DFT results

* PtGaSi (Cmce): r²SCAN, with independent particles film extinction coefficient at 365 nm 2.44, film RI at 365 nm 3.01
* TbPdSn (Pnma): r²SCAN, with independent particles film extinction coefficient at 365 nm 1.92, film RI at 365 nm 2.61
* Ni₅O₈ (R-3m): r²SCAN+U with the gap of HSE06, with independent particles film extinction coefficient at 365 nm 1.38, film RI at 365 nm 3.70
* W₄Re₃CN₂ (P-6m2): r²SCAN, with independent particles film extinction coefficient at 365 nm 2.41, film RI at 365 nm 3.97
* Sc₃Ru₄Sn (R3): r²SCAN, with independent particles film extinction coefficient at 365 nm 2.88, film RI at 365 nm 3.18
* La₆Al₁₄Sn₁₈Ge₂Sb₁₉ (P-3m1): r²SCAN, with independent particles film extinction coefficient at 365 nm 2.50, film RI at 365 nm 3.73
* Re₂C (P6₃/mmc): r²SCAN+rVV10, with independent particles film extinction coefficient at 365 nm 2.41, film RI at 365 nm 2.66
* Al₂Te₅ (I4/m): r²SCAN+rVV10 with the gap of HSE06, with independent particles film extinction coefficient at 365 nm 2.33, film RI at 365 nm 2.89
* Ta₂MoCN₂ (P3m1): r²SCAN, with independent particles film extinction coefficient at 365 nm 2.22, film RI at 365 nm 3.97
* Zr₆RuOs₂ (I4/mcm): r²SCAN, with independent particles film extinction coefficient at 365 nm 2.94, film RI at 365 nm 2.95
* TiTa₃Re₄ (Im-3m): r²SCAN, with independent particles film extinction coefficient at 365 nm 2.81, film RI at 365 nm 3.94
* Ag₂CuO₄ (P-1): r²SCAN+U with the gap of HSE06, with independent particles film extinction coefficient at 365 nm 1.45, film RI at 365 nm 2.74